PBEsol+D3(BJ)-ATM run on cubic MgHfIrIn [F-43m] finished: reciprocal of the direction-averaged inverse hole effective mass = 0.554 m₀, isotropic shear modulus μ (Hill approximation) = 59.04 GPa, isotropic Young's modulus in the Voigt–Reuss–Hill (VRH) scheme = 157.5 GPa, c11 = 185.4 GPa, c12 = 144.1 GPa
optB88-vdW run on monoclinic ordered Mg0.5Cd0.5Se0.75Te0.25 [Pm] finished: reciprocal of the direction-averaged inverse hole effective mass = 0.298 m₀
PBEsol run on orthorhombic K3AlP2 [Ibam] finished: reciprocal of the direction-averaged inverse hole effective mass = 1.035 m₀, isotropic shear modulus μ (Hill approximation) = 13.45 GPa, isotropic Young's modulus in the Voigt–Reuss–Hill (VRH) scheme = 33.68 GPa, isotropic Poisson ratio (VRH) = 0.253, isotropic aggregate V_P = 4.493 km s⁻¹
r²SCAN run on tetragonal ScAgSe2 [P-421m] finished: reciprocal of the direction-averaged inverse hole effective mass = 0.487 m₀
r²SCAN run on monoclinic MgIn2Se2Te2 [C2] finished: reciprocal of the direction-averaged inverse hole effective mass = 0.331 m₀
r²SCAN run on tetragonal Cs2TaOBr5 [I4mm] finished: reciprocal of the direction-averaged inverse hole effective mass = 1.316 m₀, ω_max(Γ) of the simulation cell = 936.8 cm⁻¹
r²SCAN run on monoclinic YAgSSe [P21] finished: reciprocal of the direction-averaged inverse hole effective mass = 0.565 m₀
r²SCAN run on monoclinic ordered Cs0.25Rb0.75PbBr3 [Pm] finished: reciprocal of the direction-averaged inverse hole effective mass = 1.512 m₀, ω_max(Γ) of the simulation cell = 150.8 cm⁻¹, ΔE_mix vs. Pnma CsPbBr3 and Pnma RbPbBr3 = 0.164 meV/atom